DFT results

CaRuGa2 (R-3m) by WC (remark: doubtful: it includes the strain energy of another functional's geometry) → ΔHf -0.35 eV per atom
ordered Sn2.5Si0.5N4 (R-3m, No. 166) by DFT-PBEsol → ΔHf -0.05 eV per atom
Hf3Te2 (I4/mmm, No. 139), two-dimensional crystal, layer count 1 by DFT (LDA) (remark: doubtful: it includes the strain energy of another functional's geometry) → ΔHf -0.56 eV per atom
ordered Mg0.2Hg0.8O (I4/m, No. 87) by DFT-r2SCAN → ΔHf -0.76 eV per atom